Calculated properties

HSE06 gives Al2Si34C35O in Amm2 a calculated band-gap energy of 2.1 eV. OFR2 predicts that VMo2Si6 in Immm has a cell volume per atom of 13 Å^3/atom. r²SCAN gives a (011)-oriented Li3Ti3Ta5Ir8Si8 surface in Amm2 (remark: may be polar) a specific surface energy of 2.4 J/m². r2SCAN+rVV10 predicts that Zn6As3Br2Cl in I212121 has a calculated band-gap energy of 1.7 eV. r²SCAN predicts that Li4ZnN2 in R-3m has a calculated band-gap energy of 1.5 eV. r2SCANh predicts that K7SmIrTa7O24 in P1 has a crystal density of 6.94 g/cm3 and a signed distance to the hull of all other phases (positive above) of 113 meV/atom. r²SCAN predicts that CoTi3O7 in P-1 has an overpotential for water oxidation to O₂ of 0.55 V, a reaction Gibbs energy ΔG of the OH-to-O step of 1.30 eV, an OH* binding free energy ΔG_OH of 1.39 eV and an unsigned offset of the step free energy ΔG(OH → O) from 1.6 eV of 0.30 eV. r²SCAN predicts that a (211)-oriented ordered In0.8Al0.2As surface in C2 has a specific surface energy of 0.6 J/m².